Relaxed structures from a DFT study of Ir on Mg's site in MgZn7Se8 (F-43m)

They can include metastable forms and reference structures, such as a clean host or a free molecule. Learned potentials proposed many of the starting structures, and made any amorphous part.

A periodic cell (IrMg3Se32Zn28, charge -3), relaxed in DD-RSH-CAM:
64
Lattice="0 11.4043 0 -11.4043 0 0 0 0 11.4043" pbc="T T T"
Zn -8.69 2.705 0.047
Mg -5.693 5.71 0.081
Ir -0.613 11.205 0.155
Se -10.16 1.259 1.333
Se -4.331 1.479 1.349
Se -4.183 7.206 1.331
Se -7.179 4.145 1.408
Se -1.435 4.255 1.408
Se -9.889 7.033 1.41
Se -7.116 9.935 1.419
Se -1.422 9.53 1.833
Zn -2.138 0.47 1.967
Zn -8.629 11.398 2.734
Zn -11.328 2.809 2.796
Zn -8.482 5.632 2.837
Zn -2.898 5.758 2.761
Zn -5.556 8.519 2.837
Zn -5.721 2.799 2.857
Zn -11.22 8.337 3.025
Se -4.182 10.031 4.144
Se -7.176 1.369 4.231
Se -1.417 1.435 4.209
Se -4.282 4.263 4.235
Se -7.094 7.105 4.249
Se -9.922 4.223 4.253
Se -9.886 9.947 4.327
Se -1.459 7.003 4.352
Zn -2.866 2.812 5.635
Zn -2.903 8.594 5.593
Mg -5.694 11.274 5.647
Zn -0.043 11.365 5.635
Zn -8.553 2.769 5.689
Zn -5.703 5.667 5.685
Zn -8.48 8.515 5.727
Mg -11.398 5.591 5.761
Se -9.996 1.374 7.103
Se -4.305 1.437 7.077
Se -7.145 4.238 7.113
Se -9.921 7.101 7.132
Se -4.284 7.121 7.089
Se -1.437 9.948 7.098
Se -1.492 4.179 7.176
Se -7.179 9.947 7.213
Zn -2.845 0.054 8.523
Zn -5.723 2.807 8.548
Zn -2.864 5.726 8.538
Zn -11.332 8.563 8.544
Zn -0.014 2.783 8.574
Zn -8.552 5.661 8.581
Zn -5.72 8.497 8.559
Zn -8.692 11.311 8.65
Se -4.305 4.283 9.914
Se -1.418 7.146 9.922
Se -4.329 10 9.885
Se -7.181 1.397 9.959
Se -1.419 1.404 9.953
Se -9.996 4.251 9.983
Se -7.178 7.122 9.984
Se -10.162 10.024 10.095
Zn -2.131 9.386 10.895
Zn -2.847 2.841 11.297
Zn -0.043 5.721 11.396
Zn -8.63 8.62 11.358
Zn -5.712 11.377 11.384

A periodic cell (IrMg3Se32Zn28, charge +1), relaxed in DD-RSH-CAM:
64
Lattice="0 11.4043 0 -11.4043 0 0 0 0 11.4043" pbc="T T T"
Zn -2.802 8.552 0.03
Zn -8.615 8.614 0.059
Se -10.154 1.282 1.267
Se -4.183 1.405 1.387
Se -7.179 4.172 1.403
Se -1.415 4.294 1.405
Se -9.947 7.094 1.441
Se -4.245 7.161 1.444
Se -7.107 9.997 1.409
Se -1.258 9.851 1.556
Zn -5.672 2.815 2.799
Zn -0.049 2.828 2.815
Zn -8.503 5.661 2.836
Zn -2.862 5.691 2.846
Zn -8.615 11.346 2.792
Zn -5.701 8.553 2.853
Zn -2.803 11.377 2.854
Zn -11.303 8.407 2.998
Se -7.173 1.416 4.158
Se -9.949 4.211 4.194
Se -4.297 4.264 4.249
Se -4.245 9.963 4.245
Se -1.419 1.421 4.275
Se -7.127 7.131 4.275
Se -1.476 7.108 4.298
Se -9.948 9.965 4.312
Zn -8.496 2.855 5.642
Zn -11.387 0.009 5.694
Mg -5.726 0.006 5.701
Zn -2.86 2.86 5.679
Mg -11.344 5.713 5.693
Zn -5.69 5.712 5.695
Zn -8.503 8.569 5.745
Zn -2.861 8.56 5.714
Se -9.938 1.457 7.068
Se -7.122 4.292 7.114
Se -1.469 4.311 7.095
Se -4.296 7.157 7.141
Se -1.415 10.001 7.111
Se -4.236 1.456 7.154
Se -9.949 7.211 7.195
Se -7.179 10.003 7.234
Zn -11.277 3.024 8.382
Zn -2.788 0.04 8.548
Zn -5.698 2.866 8.54
Zn -2.859 5.727 8.546
Zn -8.617 0.069 8.601
Zn -8.497 5.763 8.552
Zn -5.671 8.607 8.591
Zn -0.049 8.591 8.577
Se -1.22 1.575 9.829
Se -9.939 4.337 9.949
Se -4.236 4.253 9.95
Se -7.11 1.428 9.977
Se -1.419 7.131 9.986
Se -7.173 7.247 9.99
Se -4.183 10.019 10.002
Se -10.154 10.14 10.123
Zn -8.618 2.804 11.337
Zn -5.667 0.01 11.396
Ir -0.32 0.013 11.393
Zn -2.788 2.858 11.365
Zn -11.387 5.712 11.397
Mg -5.726 5.705 11.4
